compound	symmetry	system	theory	remark	result
tBuNH2 adsorbed on amorphous SiO2 with 4.1 OH per nm²	-	non-dissociative adsorption, θ = 0.69 nm⁻²	HSE06-D3//r2SCAN+rVV10	the same calculation in r2SCAN+rVV10 missed its lab check; one small patch, and a learned potential made the glass; the surface is metastable, as it has a lower form; at best metastable, as a reacted form is lower in r2SCAN+rVV10	adsorption energy (negative if bound) -1.27 eV
gas-phase dissociative ionization e⁻ + GaMe(NEt2) → GaMe⁺ + NEt2 + 2 e⁻	-	-	r2SCAN-D4//ωB97X-D3(BJ)	not checked against measurements	thermodynamic energy threshold E_thr at 0 K 9.27 eV
ALD surface step Ti(C2H5)(CH3)Cl2* + H* → Ti(CH3)Cl2* + C2H6* on the Al-terminated γ-TiAl(110) slab	-	-	rev-vdW-DF2	this method missed its lab check; a much lower path may exist	activation barrier from reactants adsorbed at infinite separation 1.39 eV
pair of neutral Cr and Tc atoms in vacuum	-	lowest electronic state found, positive when Tc carries the partial positive charge	scalar-relativistic r2SCAN	-	dipole moment μ at an interatomic distance of 1.2 Å -0.63 D; dipole moment μ at an interatomic distance of 1.3 Å -0.63 D; dipole moment μ at an interatomic distance of 1.4 Å -0.42 D; dipole moment μ at an interatomic distance of 1.5 Å -0.26 D; dipole moment μ at an interatomic distance of 1.6 Å -0.24 D; dipole moment μ at an interatomic distance of 1.8 Å -0.38 D
TiBr4 on clean Ge(100)-p(2×2) with buckled dimers	-	non-dissociative adsorption, θ = 0.78 nm⁻²	RPBE-D3//r2SCAN+rVV10	the same calculation in r2SCAN+rVV10 missed its lab check	adsorption energy (negative if bound) -1.10 eV
interstitial H in amorphous InGaZnO4	-	mean over sites	HISS + transition-state theory with r2SCAN prefactors	a learned potential made the glass; not checked against measurements	log10(rate/s⁻¹) at T = 100 °C, Grotthuss-type proton hop from O to O with the lowest barrier, charge +1 4.0; log10(rate/s⁻¹) at T = 250 °C, Grotthuss-type proton hop from O to O with the lowest barrier, charge +1 6.6; log10(rate/s⁻¹) at T = 400 °C, Grotthuss-type proton hop from O to O with the lowest barrier, charge +1 8.0
aqueous oxidation of the Ge-H bond of GeH(GeH3)2-H (a cluster model of germanium) by H2O2 with HF	-	3 more explicit waters, c(etchant) = 1 mol/L, etchant preassembled, oxidation in one step	PBE0-D3(BJ)/SMD//B3LYP-D4	this method missed its lab check; B3LYP-D4 and ωB97M-V disagree, so the saddle may be misplaced; ωB97M-V's barriers for Ge and SiGe are far above those from measured etch rates	largest free energy barrier at 25 °C measured from the reactants or any preceding minimum 114.7 kJ/mol; per-bond log10 TST rate (rate in s⁻¹) for 1 M preassociated etchant at T = 25 °C -7.3
V8O	P42/mnm	-	optB88-vdW//rev-vdW-DF2	not checked against measurements; open d shells are described poorly without a U	formation energy -0.54 eV per atom
H-passivated Si(100)-2×1 with each dimer atom bonded to one H	-	reaction Si-H* + Ru(chd)(CO)3 → Si-Ru(CO)3(chd·H)* (Ru(chd)(CO)3 = tricarbonyl(1,3-cyclohexadiene)ruthenium), cell footprint 1.18 nm²	rev-vdW-DF2//r2SCAN+rVV10	r2SCAN+rVV10 missed its lab check on barriers; the saddle may be that of another motion	ETS − EIS, with the adsorbed state as initial state (IS) 1.21 eV; transition-state energy relative to the separated reactants 0.74 eV
SiHOC(CF3)(CHC(CF3)(O)) on the (0001) surface of ruthenium	-	-	rev-vdW-DF2	this method missed its lab check	formation energy relative to H2O(g), CH4(g), SiH4(g), HF(g) and H2(g) 6.10 eV
4H-SiC	-	zinc at the silicon position, global-minimum configuration found for each charge state	HSE06	the spin is unsure; not checked against measurements	formation energy relative to the unstrained crystal at -1.5% hydrostatic volume strain, defect charge 0 111 meV; formation energy relative to the unstrained crystal at +1.5% hydrostatic volume strain, defect charge 0 -111 meV; E_form(ε_biax = -2%) − E_form(ε_biax = 0), (001) plane, q = 0 98 meV; E_form(ε_biax = +2%) − E_form(ε_biax = 0), (001) plane, q = 0 -160 meV; formation energy at -1% strain under [100] uniaxial stress relative to the unstrained crystal, charge state 0, energetically most favourable orientation 19 meV; formation energy at +1% strain under [100] uniaxial stress relative to the unstrained crystal, charge state 0, energetically most favourable orientation -32 meV
α-AlF3(01-12) with one added AlF3 unit	-	reaction Al* + 3 F* + 2 H2(g) → AlH2F(g) + 2 HF(g) at the added Al atom (originally bonded to 5 F), 1.92 nm² cell	r2SCAN+rVV10	this method missed its lab check on which materials etch	ΔE_rxn per atom removed (overall reaction) 6.98 eV
gas-phase transition state leading from MoOCl4 and cyclic OSiH2OSiH2OSiH2OSiH2 to MoO(OSiH2OSiH2OSiH2OSiH2Cl)Cl3	-	singlet path; second reactant: a molecular model of a siloxane ring of four Si; surface modeled: silica	ωB97X-D3(BJ)	-	bond-forming Si···Cl distance 2.27 Å; Mayer bond order of the incipient Si···Cl bond 0.73
gas-phase protolysis RuCp2 + HCOOH → Ru(HCOO)Cp + CpH	-	-	r2SCAN-D4//ωB97X-D3(BJ)	the same calculation in ωB97M-V missed its lab check on activation energies; the saddle lies below the separated products	enthalpic barrier at 298 K from infinitely separated reactants along the singlet reaction path 164.3 kJ/mol
monoclinic HfO2	P2_1/c, monoclinic	phosphorus at the oxygen position, charge 0, spin 1/2, on the O site with 3 Hf at a mean 2.08 Å, about C1 symmetry, nucleus: Hf with 6 O at 2.03 to 2.24 Å and 1 P at 2.75 Å, 2.75 Å from the atom with the most spin	r2SCAN on HSE06 geometries	this charge is never the stable one; the isotropic part lacks core polarization	A_iso(¹⁷⁷Hf) 21.4 MHz; axial hyperfine constant b of hafnium-177 with A∥ = a + 2b 2.85 MHz
AlMo3	Pm-3n, cubic	molybdenum atoms randomly occupying aluminum lattice sites, defect-to-lattice-site ratio 3.1:100, corresponding to 12% of the aluminum positions	r2SCAN on PBEsol geometries	-	approx. Al share of PDOS(EF) 1 %; approx. Mo share of PDOS(EF) 99 %
Al2O3	R-3c, rhombohedral	corundum phase, [10-10] compression, transverse and shear stresses relaxed	HSE06 on r2SCAN geometries	past the first instability in r2SCAN; on a coarse k-mesh that may miss the band edges	Eg at σ_max(r2SCAN) 3.25 eV
the gas-phase dissociation SiCpF → SiCp + F	-	-	ωB97M-V//ωB97X-D3(BJ)	not checked against measurements	BDE at 0 K 6.40 eV
Y-doped rutile TiO2 with 2 Y replacing Ti and 1 O vacancy per 8 formula units	-	0% biaxially strained (001) film, most stable arrangement identified, orthorhombic Imm2	r2SCAN+rVV10	not checked against measurements	mean bond distance around Ti 1.905 Å; shortest bond distance involving titanium 1.763 Å; effective coordination number of Ti 4.9; maximum displacement d_max of Ti from its ideal site 0.45 Å; mean bond distance around Y 2.239 Å; shortest bond distance involving yttrium 2.201 Å
gaseous BCl	-	name: boron monochloride	B2GP-PLYP-D3(BJ)//ωB97X-D3(BJ)	not checked against measurements; more diffuse functions might bind the anion more; the ion is at best metastable	electron affinity (adiabatic) -0.06 eV; VDE of the anion 0.17 eV
gaseous MoCl4(NCMe)	-	name: (acetonitrile)tetrachloromolybdenum	ωB97M-V//ωB97X-D3(BJ)	the singlet is spin-contaminated, so the true gap is probably about twice this	electronic energy difference (singlet minus triplet) 0.33 eV
the aqueous cleavage of the Ge-O bond of Ge(OH)3-OSiH3 (a cluster model of SiGe's oxide) by Cl⁻	-	3 further explicit waters, etchant at 1 mol/L, associative path	LC-ωPBE-D3(BJ)/SMD//B3LYP-D4	this method missed its lab check	free energy of the pre-reaction complex with respect to the isolated reactants at 25 °C 10.6 kJ/mol; Gibbs free energy of the first transition state (Ge-Cl bond formation) relative to the separated reactants at 25 °C 41.1 kJ/mol; relative Gibbs energy of the intermediate adduct (25 °C, separated reactants taken as zero) 37.1 kJ/mol; Gibbs energy at 25 °C of the second transition state, where the germanium–oxygen bond breaks, referenced to infinitely separated reactants 82.7 kJ/mol; Gibbs energy ΔG of the post-reactive complex relative to the reactants at infinite separation (25 °C) 40.9 kJ/mol
CCHCHCHC(C)O adsorbed on Ir(211)	-	-	rev-vdW-DF2	-	net Bader charge of the adsorbate -0.82 e; work function change upon adsorption at one adsorbate per 1.09 nm² -0.18 eV; highest adsorbate normal-mode frequency (harmonic approximation) 3027 cm⁻¹
electron-impact fragmentation of Si2Br6 gas into the cation SiBr3SiBr2⁺ and the atomic anion Br⁻	-	parent molecule: hexabromodisilane	B2GP-PLYP-D3(BJ)//ωB97X-D3(BJ)	not checked against measurements	thermodynamic energy threshold E_thr at 0 K 7.82 eV